Simulation summary

formula	case	theory	remark	result
a free-standing (100) film of 6 cation layers cut from polar orthorhombic (Pca21) Hf0.5Zr0.5O2	polar axis c, Hf and Zr in alternate planes, with 3 H2O taken up on each face per 26 Å² cell	r2SCAN+rVV10	not checked against measurements	interlayer spacing between cation layers 1 and 2 (numbered from the positively polarized surface) 2.636 Å; interlayer spacing between cation layers 2 and 3 (numbered from the positively polarized surface) 2.626 Å; interlayer spacing between cation layers 3 and 4 (numbered from the positively polarized surface) 2.625 Å; interlayer spacing between cation layers 4 and 5 (numbered from the positively polarized surface) 2.624 Å; interlayer spacing between cation layers 5 and 6 (numbered from the positively polarized surface) 2.629 Å
freestanding (101)-oriented tetragonal ZrO2 (P42/nmc) thin film with a thickness of 5 cation layers	planes indexed using lattice constants 3.6, 3.6, 5.2 Å, after adsorption of 1 NH3 on each face of the 45 Å² cell	r2SCAN+rVV10	not checked against measurements	mean interplanar spacing of cation planes 1 and 2 over both film surfaces, indexed from each surface inwards 2.936 Å; mean interplanar spacing of cation planes 2 and 3 over both film surfaces, indexed from each surface inwards 2.955 Å
a free-standing (010) film of 6 cation layers cut from antipolar orthorhombic (Pbca) HfO2	indexed on a 10.0 × 5.2 × 5.0 Å cell, at +1.5% biaxial strain, bare	r2SCAN+rVV10	not checked against measurements	mean interplanar spacing of cation planes 1 and 2 over both film surfaces, indexed from each surface inwards 2.554 Å; mean interplanar spacing of cation planes 2 and 3 over both film surfaces, indexed from each surface inwards 2.655 Å; mean interplanar spacing of cation planes 3 and 4 over both film surfaces, indexed from each surface inwards 2.571 Å